Within r2SCAN+rVV10, thallium gallium telluride (TlGaTe2) in #140 is found to have an elastic shear modulus of 17 GPa and a modulus of elasticity of 43 GPa.

CsF3Kr in #65 was studied in r²SCAN, where its elastic shear modulus equals 7 GPa and its modulus of elasticity equals 18 GPa.

Within r²SCAN, barium iridium boride (BaIr2B2) in #70 is found to have an elastic shear modulus of 72 GPa and a modulus of elasticity of 188 GPa.

Within r²SCAN, lanthanum yttrium oxide (La2Y2O5) in #166 is found to have an elastic shear modulus of 56 GPa and a modulus of elasticity of 148 GPa.

Within GGA-PBEsol, zirconium sulfide (Zr9S2) in #14 is found to have an elastic shear modulus of 41 GPa and a modulus of elasticity of 111 GPa.

Cu6AgAu6 intermetallic in #139 was studied in r²SCAN, where its elastic shear modulus equals 30 GPa and its modulus of elasticity equals 85 GPa.

rhodium vanadium oxide (Rh3VO6) in #146 was studied in r2SCAN+U, where its elastic shear modulus equals 100 GPa and its modulus of elasticity equals 264 GPa.

AsIn4P3 in #121 was studied in r2SCAN+rVV10, where its elastic shear modulus equals 32 GPa and its modulus of elasticity equals 84 GPa.

Within r2SCAN+rVV10, O2Se in #19 is found to have an elastic shear modulus of 18 GPa and a modulus of elasticity of 43 GPa.

Within r2SCAN+U, Br2NiO6 in #14 is found to have an elastic shear modulus of 24 GPa and a modulus of elasticity of 56 GPa.

titanium tantalum niobium nitride (Ti6Ta5NbN14) in #1 was studied in r²SCAN, where its elastic shear modulus equals 181 GPa and its modulus of elasticity equals 447 GPa.

TaCu3 in P4/mmm was studied in r²SCAN, where its elastic shear modulus equals 48 GPa and its modulus of elasticity equals 131 GPa.